Calculated properties

compound  symmetry  case  method  remark  result
Nb1 Ta1 Te8 V1 W1  Cm  -  r2SCAN+rVV10  -  Nb–neighbour distance averaged over the 6 closest atoms 2.786 Å; V–neighbour distance averaged over the 6 closest atoms 2.735 Å
Bi2 In1 Pd7 Te2  I4/mmm  neutral antisite indium on the tellurium sublattice (In(Te)), supercell size: 24 atoms, reference: pure elements  HSE06 hybrid DFT  doubtful: it includes the strain energy of another functional's geometry  ΔEf -0.18 eV